First-principles data

r2SCAN+rVV10 with HSE06 band edges predicts that a cubic CaSe(100)/cubic PbS(100) stack has a VBO (CaSe relative to PbS) of -0.950 eV and a CBO (CaSe relative to PbS) of 1.45 eV. r2SCAN+rVV10 predicts that P63/mmc LiO(10-12) on Fm-3m PbSe(100) has an ideal work of separation (W_sep) of 0.709 J/m2, a shortest nearest-neighbour distance across the interface of 2.46 Å and an interfacial dipole energy of -0.365 eV. r2SCAN+rVV10 predicts that rhombohedral YOF(0001) with an orthorhombic ScAlN2(010) [wurtzite (10-10)] overlayer has an ideal work of separation (W_sep) of 0.917 J/m2, a shortest nearest-neighbour distance across the interface of 2.24 Å and an interfacial dipole energy of 0.0618 eV. r2SCAN+rVV10 predicts that hexagonal perovskite Ba5Nb4O15(0001) with a cubic Si(111) overlayer has a shortest nearest-neighbour distance across the interface of 3.29 Å. r2SCAN+rVV10 with HSE06 band edges gives a hexagonal WSe2(0001)/tetragonal BaWO4(001) stack a VBO (WSe2 relative to BaWO4) of 2.93 eV and a CBO (WSe2 relative to BaWO4) of -1.87 eV. r2SCAN+rVV10 with HSE06 band edges gives a β-PbF2(110)/orthorhombic BaZnF4(010) stack a VBO (PbF2 relative to BaZnF4) of 1.43 eV and a CBO (PbF2 relative to BaZnF4) of -0.310 eV. r2SCAN+rVV10 with HSE06 band edges predicts that the ZrS2/MgAl2S4 vdW heterojunction has a CBO (ZrS2 relative to MgAl2S4) of -2.08 eV. HSE06 hybrid DFT gives NH4NaLi2Lu3Be2F17 (P31c) a calculated energy gap of 8.91 eV. r2SCAN meta-GGA gives RbC9 (P6/mmm) a total magnetic moment per atom of 0.00 μB/atom. r2SCAN meta-GGA predicts that TaV5C4 (tantalum vanadium carbide) (C2/m) has a bulk modulus K of 244 GPa. r2SCAN+rVV10 predicts that CsCl-type TlCl(110) with a cubic KCl(110) overlayer has an ideal work of separation (W_sep) of 0.360 J/m2, a shortest nearest-neighbour distance across the interface of 3.05 Å and an interfacial dipole energy of -0.514 eV. HSE06 with r2SCAN's spin-orbit shift gives the WSSe/HfSeS vdW heterojunction a calculated E_g(HfSeS) of 1.41 eV and a calculated E_g(WSSe) of 1.90 eV. r2SCAN meta-GGA gives Ti4Co2O (Fd-3m) a mean atomic volume of 12.6 Å³ per atom. r2SCAN+rVV10 with HSE06 band edges gives a cubic K2Pt(111)/hexagonal MoTe2(0001) stack a VBO (K2Pt relative to MoTe2) of 0.733 eV and a CBO (K2Pt relative to MoTe2) of 1.35 eV. r2SCAN+rVV10 with HSE06 band edges gives a cubic MgAl2O4(111)/rhombohedral Al4C3(0001) stack a VBO (MgAl2O4 relative to Al4C3) of -2.73 eV and a CBO (MgAl2O4 relative to Al4C3) of 2.40 eV. r2SCAN with HSE06 band edges gives the interface between Ir3Hf and amorphous HfO2 (remark: a learned potential made the glass; doubtful) a hole injection barrier of 3.62 eV. HSE06 with spin–orbit coupling gives the Si0.53125Ge0.375Sn0.09375/Si1−xGex (x = 0.03125) heterojunction on a (001) Si substrate a CBO (Si0.96875Ge0.03125 relative to Si0.53125Ge0.375Sn0.09375) of -0.0921 eV, a VBO (Si0.53125Ge0.375Sn0.09375 relative to Si0.96875Ge0.03125) of 0.676 eV, a calculated E_g(Si0.53125Ge0.375Sn0.09375) of 0.513 eV and a calculated E_g(Si0.96875Ge0.03125) of 1.10 eV. r2SCAN+rVV10 gives tetragonal AuI(001) with a tetragonal SnO2(100) overlayer an ideal work of separation (W_sep) of 0.208 J/m2, a shortest nearest-neighbour distance across the interface of 3.01 Å and an interfacial dipole energy of 0.661 eV. r2SCAN+rVV10 gives Hf4Ta2AlC5 (hafnium tantalum aluminum carbide) (P63/mmc) a W_ad on Cu(111) (r²SCAN+rVV10) of 4.19 J/m2. DFT (PBEsol) gives MgCa2TeO6 (P21/c) a calculated energy gap of 3.27 eV. r2SCAN meta-GGA gives YOs4Si2 (P42/mnm) (partner: sapphire(0001)) an interfacial work of adhesion to the α-alumina (0001) surface, computed with r2SCAN of 2.07 J/m2 and a W_adh/(2γ_film) on a sapphire(0001) substrate calculated with r²SCAN of 0.36. r2SCAN+rVV10 predicts that cubic C(100) with a zircon-type HfSiO4(101) overlayer has a shortest nearest-neighbour distance across the interface of 1.43 Å. HSE06 hybrid DFT gives NaSi2N3 (P61) a calculated smallest direct gap of 4.84 eV. r2SCAN+rVV10 gives Fm-3m MgS(100) on F-43m GaAs(100) an ideal work of separation (W_sep) of 0.417 J/m2, a shortest nearest-neighbour distance across the interface of 2.46 Å and an interfacial dipole energy of -1.04 eV. HSE06 hybrid DFT gives V2SiO4 (Pmma) a calculated energy gap of 2.43 eV. r2SCAN+rVV10 predicts that zinc-blende BeTe(100) with a cubic PdCu3(100) overlayer has a shortest nearest-neighbour distance across the interface of 2.24 Å and an interfacial dipole energy of -0.139 eV. r2SCAN meta-GGA gives Pt10In3Sn3 intermetallic (R3m) a mean atomic volume of 19.3 Å³ per atom. r2SCAN+rVV10 predicts that orthorhombic Ca2Ga2O5(010) with a brownmillerite-type Ca2Al2O5(010) overlayer has an ideal work of separation (W_sep) of 3.24 J/m2, a shortest nearest-neighbour distance across the interface of 1.79 Å and an interfacial dipole energy of -0.00757 eV. r2SCAN+rVV10 gives monoclinic Ni3Sn4(001) with a cubic BaNbO3(100) overlayer an ideal work of separation (W_sep) of 1.58 J/m2, a shortest nearest-neighbour distance across the interface of 1.96 Å and a work function difference (BaNbO3 minus Ni3Sn4) of -2.04 eV. r2SCAN+rVV10 predicts that tetragonal BaTiO3(100) with a fcc Ag(100) overlayer has a shortest nearest-neighbour distance across the interface of 2.39 Å and an interfacial dipole energy of 0.0472 eV. r2SCAN with HSE06 band edges gives V on Ga2AsP(110) (remark: this method failed a lab check: a barrier's change between two contacts on one III–V crystal; this method failed a lab check: a barrier's change between two nitrides or other such compounds on Si or Ge) an electron injection barrier of 1.03 eV and a hole injection barrier of 0.775 eV. r2SCAN+rVV10 predicts that AlW2Sc5B8C2 (P-6m2) (partner: Cu(001)) has a W_ad on Cu(001) (r²SCAN+rVV10) of 4.60 J/m2.